{"compound": "Sc3BiSeTe5", "space_group": "Cm", "system": "+1% biaxial strain in the (100) plane", "method": "r2SCAN+rVV10", "lowest optical phonon at the zone centre (negative if imaginary) [cm⁻¹]": 44.20}
{"compound": "Mg₃ZnO₄", "space_group": "P4/nmm, no. 129", "method": "DD-RSH-CAM", "computed smallest direct gap [eV]": 6.928}
{"compound": "Ba₄PbO₅", "space_group": "I4, no. 79", "method": "RS-DDH", "computed band gap [eV]": 3.93}
{"compound": "Ca₃N₂", "space_group": "P-3m1, no. 164", "system": "(10-10)-plane biaxial strain: +1.2%", "method": "HSE06", "lowest optical phonon at the zone centre (negative if imaginary) [cm⁻¹]": 121.5}
{"compound": "MgAlB₄", "space_group": "Immm, no. 71", "expt.": "MgAlB4 (phase not stated): band gap = 0 eV (a metal, no gap)", "method": "MVS", "computed band gap [eV]": 0.00}
{"compound": "Ga2AsSb", "space_group": "P3m1", "system": "at 6 GPa", "method": "PET-OMAD-S (machine-learned potential)", "volume [Å³/atom]": 23.4}
{"compound": "Na₄H₂ClBr", "space_group": "P2/m, no. 10", "system": "at a pressure of 6 GPa", "method": "PET-OMAD-S (machine-learned potential)", "volume [Å³/atom]": 16.2}
{"compound": "SrAgZn", "space_group": "P4/nmm", "system": "on the lattice of SrPtZn", "method": "r²SCAN", "resistivity times mean free path, ρλ (along c) [10⁻¹⁶ Ω m²]": 29.68}